Simulation summary

At the transition-state theory on optB88-vdW//r2SCAN+rVV10 level, the reaction O-H* + HfCp2Cl2 → O-Hf(C5H5)Cl2* + CpH (HfCp2Cl2 = dichlorobis(cyclopentadienyl)hafnium) at a full inhibitor layer of bis(dimethylamino)dimethylsilane (bound by SiMe2(NMe2)2 + H* → SiC4H12N* + C2H7N; 2.1 per nm²) on a-SiO₂ slab with 4.1 surface OH per nm² (A = 1.45 nm², P = 10 Pa) (remark: not checked against measurements; one patch of a glass that a learned potential made; the slab has a lower form; with estimated vibrations) shows a log10(net TOF / s⁻¹) at 150 °C, without competing reactions of -17.9, a log10(net TOF / s⁻¹) at 250 °C, without competing reactions of -15.1 and a log10(net TOF / s⁻¹) at 350 °C, without competing reactions of -13.1. According to transition-state theory on r2SCAN+rVV10, the reaction [C5H7O2]* + Hf(NO3)4 → NO3* + [C5H7O2]Hf(NO3)3 at a full inhibitor layer of acetylacetone (enol) (bound by Hacac + NH2* → C5H7O2* + NH3; 3.4 per nm²) on amorphous Si3N4 with 4.3 NH2 and 4.3 NH per nm² (1.16 nm² cell, gas at 10 Pa) (remark: not checked against measurements; a higher saddle may lie on the way; from a constrained structure, not a true saddle; its edge-sharing tetrahedra may be unusually reactive; one patch of a glass that a learned potential made; the slab has a lower form; with estimated vibrations) has a log10(net TOF / s⁻¹) at 150 °C, without competing reactions of -39.1, a log10(net TOF / s⁻¹) at 250 °C, without competing reactions of -30.4 and a log10(net TOF / s⁻¹) at 350 °C, without competing reactions of -26.1.